r²SCAN predicts that AlN₂Nb₄Ru (space group P6̄m2) has a density of 7.844 g/cm³, a mean distance to the nearest neighbour of 2.323 Å, a lattice constant a of 3.067 Å, a lattice constant c of 13.72 Å and a mean distance from the Nb site to its 3 nearest neighbours of 2.161 Å.
HSE gives MgSb₂ (space group I4₁22) a density of 4.787 g/cm³, a mean distance to the nearest neighbour of 2.851 Å, a lattice constant a of 8.622 Å, a lattice constant c of 4.999 Å and a mean distance from Sb to its 4 nearest neighbours of 2.858 Å.
r²SCAN predicts that LiAgCaPbBr6 (space group R3) has a density of 4.660 g/cm³, a mean distance to the nearest neighbour of 2.811 Å, a lattice constant a of 7.253 Å, a lattice constant c of 19.75 Å, a mean distance from Li to its 6 nearest neighbours of 2.803 Å and a mean distance from Ag to its 6 nearest neighbours of 2.901 Å.
r²SCAN predicts that GaInPSb (space group R3m) has a density of 5.098 g/cm³, a mean distance to the nearest neighbour of 2.565 Å, a lattice constant a of 4.240 Å, a lattice constant c of 21.17 Å and a mean distance from the P site to its 4 nearest neighbours of 2.538 Å.
r²SCAN gives AgMg2Ga (space group R3m) a density of 4.987 g/cm³, a mean distance to the nearest neighbour of 2.880 Å, a lattice constant a of 3.101 Å, a lattice constant c of 27.12 Å and a mean distance from the Mg site to its 12 nearest neighbours of 2.993 Å.
r²SCAN gives AlCHfSc₂ (space group P4/mmm) a density of 5.710 g/cm³, a mean distance to the nearest neighbour of 2.420 Å, a lattice constant a of 4.466 Å, a lattice constant c of 4.482 Å and a mean distance from the Hf site to its 2 nearest neighbours of 2.241 Å.
r2SCAN+D3(BJ) predicts that S₆SeSn₄Te (space group P3m1) has a density of 4.867 g/cm³, a mean distance to the nearest neighbour of 2.618 Å, a lattice constant a of 7.469 Å, a lattice constant c of 6.172 Å, a mean distance from Se to its 3 nearest neighbours of 2.685 Å and a mean distance from Te to its 3 nearest neighbours of 2.853 Å.
r²SCAN predicts that AgBaCdGe₂ (space group I4̄m2) has a density of 6.974 g/cm³, a mean distance to the nearest neighbour of 2.825 Å, a lattice constant a of 4.628 Å, a lattice constant c of 11.18 Å and a mean distance from the Cd site to its 4 nearest neighbours of 2.773 Å.